formula  space group  system  functional  result
CaMgNiH4  No. 198  holes  HSE06+SOC  Seebeck coefficient at 900 K and a carrier concentration of 1e+18 cm⁻³ 815 uV/K; Seebeck coefficient at 900 K and a carrier concentration of 1e+19 cm⁻³ 617 uV/K; Seebeck coefficient at 900 K and a carrier concentration of 1e+20 cm⁻³ 419 uV/K; Seebeck coefficient at 900 K and a carrier concentration of 1e+21 cm⁻³ 220 uV/K
PtGeO4  C2/m  electrons  HSE06+SOC  Seebeck coefficient at 600 K and a carrier concentration of 1e+18 cm⁻³ -577 uV/K; Seebeck coefficient at 600 K and a carrier concentration of 1e+19 cm⁻³ -380 uV/K; Seebeck coefficient at 600 K and a carrier concentration of 1e+20 cm⁻³ -195 uV/K; Seebeck coefficient at 600 K and a carrier concentration of 1e+21 cm⁻³ -96 uV/K
C2H4Cl2Pt  P-1  -  HSE06  electronic contribution to the dielectric constant 3.26; index of refraction (n) 1.80; optical anisotropy Δn 0.278; below-gap reflectance 0.082; electronic polarizability 12.3 Å³ per formula unit
silver aluminum sulfide  No. 33  -  r2SCAN  second-order elastic constant C11 91.8 GPa; second-order elastic constant C12 55.8 GPa; second-order elastic constant C13 50.6 GPa; second-order elastic constant C22 96.1 GPa; second-order elastic constant C23 53.6 GPa; second-order elastic constant C33 119 GPa
2H-chromium diselenide  -  T/K = 300  r2SCAN+rVV10  lattice thermal conductivity 28 W/(m·K); k_L (no isotope scattering) 30 W/(m·K); lattice thermal conductivity at a crystallite size of 100 nm 13 W/(m·K); phononic thermal diffusivity 15 mm²/s; volumetric heat capacity at constant volume 1.90 MJ/(m³ K); heat-capacity-weighted anharmonic linewidth-to-frequency ratio in percent 0.77
MgHg2CdTe4  No. 121  -  r2SCAN and r2SCAN+rVV10  electronic contribution to the dielectric constant 8.90; ionic dielectric constant ε_ion 5.84; index of refraction (n) 2.98; optical anisotropy Δn 0.055; below-gap reflectance 0.248; electronic polarizability 47.5 Å³ per formula unit
Li2CrVO4  No. 12  T/K = 300  r2SCAN+U  median MFP of heat-carrying phonons 17 nm; median phonon group velocity (heat-carrying modes) 4.6 km/s; median lifetime of heat-carrying phonons 3.6 ps
Zr4O5N2  No. 108  -  r2SCAN  max. thickness-shear k² 0.2 %; largest effective e_31 of a substrate-clamped film 0.26 C/m2; maximum piezoelectric energy-harvesting figure of merit (FOM) 0.28 GPa
Zn3InAlO6  No. 160  -  r2SCAN  vibrational frequency with the highest IR intensity 452 1/cm; intensity of the strongest IR band 1620 km/mol; infrared intensity sum 6530 km/mol; wavenumber of the highest-lying longitudinal polar phonon 743 1/cm
Ba2YVO6  No. 225  T/K = 300  r2SCAN  median MFP of heat-carrying phonons 5.7 nm; median phonon group velocity (heat-carrying modes) 3.1 km/s; median lifetime of heat-carrying phonons 2.3 ps
Li2TaO3  No. 12  -  HSE06+SOC  Seebeck coefficient S of the undoped material at 900 K 19 uV/K
RbAgUSe3  No. 63  -  r2SCAN+rVV10 and HSE06  vibrational frequency with the highest IR intensity 134 1/cm; intensity of the strongest IR band 419 km/mol; infrared intensity sum 959 km/mol; wavenumber of the highest-lying longitudinal polar phonon 202 1/cm